Simulation summary

HgCdSeTe (Pmm2) (on the lattice of HgZnSeTe) was studied in r²SCAN, where its calculated band gap equals 0.23 eV. Ti4IrAg3 (P4/mmm) (on the lattice of Ti4IrCu3) was studied in WC, where its DOS within ~0.2 eV of EF equals 1.134 states/eV per atom.